DFT results

compound  space group  case  method  Bader charge of Na in the lowest-energy configuration [e]  Na magnetic moment in the lowest-energy configuration [Bohr magnetons]  ground-state relaxation volume [Å3]  closest Na-C contact in the lowest-energy structure [angstrom]  closest Na-Mo contact in the lowest-energy structure [angstrom]
dimolybdenum carbide  Pbcn  vacancy-mediated migration of sodium, on Mo's site, paired with a vacancy of Mo, axes a < c < b  DFT (r2SCAN)  0.79  0  -3.3  2.48  2.70